## Ag3BiSb2S6 (space group P-1)
r²SCAN with spin–orbit coupling results
valence-band spin splitting: 0.00 meV
valence-band spin-splitting coefficient α: 0.00 eV Å
spin splitting ΔCB: 0.00 meV
conduction band spin splitting parameter αc: 0.00 eV Å

## Mg4AgZn (space group I422)
r2SCAN results
Zn-site Vzz: -3.59 ×10²¹ V/m²
ηQ(Zn): 0.00
Zn NQCC (absolute value): 10.6 MHz
position of the highest-frequency peak in the zinc NQR spectrum: 3.18 MHz

## LaMnRhSi2 (space group I-4m2)
r2SCAN results
resistivity × MFP, worst axis: 36.4 ×10⁻¹⁶ Ω m²

## Tl3La3ZrS8 (space group R-3m)
r²SCAN+rVV10 results
zirconium 4d occupation number per atom: 2.5
sulfur 3p occupation number per atom: 4.7
centre of gravity of the occupied S 3p states with respect to the top of the valence band: -2.18 eV

## PuOF (space group P4/nmm)
r²SCAN+U results
largest sphere-integrated spin magnetisation: 4.41 μ_B

## C10H10O4 (space group P-1)
HSE06 results
theoretical minimum direct band gap: 5.99 eV
theoretical energy gap including spin-orbit interaction: 5.97 eV

## HfTi2Nb (space group P21/m)
r2SCAN results
heat of formation: 0.08 eV/atom

## LaFeWO6 (space group Pc)
r²SCAN+U results
nearest-neighbour bond length d(W–O): 1.89 angstrom
nearest-neighbour bond length d(Fe–O): 1.99 angstrom
nearest-neighbour bond length d(La–O): 2.41 angstrom

## BaMg12Au6 (space group R-3m)
r2SCAN results
shear elastic modulus: 18.7 GPa
Young's modulus E: 49.3 GPa
transverse contraction ratio: 0.32
ρ_calc: 6.28 g/cc
bulk modulus −V(∂P/∂V): 45.1 GPa
universal anisotropy index A^U: 1.1

## CoFeF6 (space group P-1)
r²SCAN+U results
C45: -5.0 GPa
C46: -2.6 GPa
C56: -16.1 GPa

## Ba2SnBi2 (space group Immm)
r²SCAN+rVV10 results
C11: 56.3 GPa
C12: 34.6 GPa
C13: 20.2 GPa
C22: 54.0 GPa
C23: 16.9 GPa
C33: 73.6 GPa

## KFe2PdBr8 (space group Cm)
r²SCAN+U+rVV10 results
valence-band effective DOS at room temperature: 1.1e+20 per cm³
ΔE to next VB (same spin): 0.21 eV
energy offset to the valence-band maximum of the other spin channel: 0.55 eV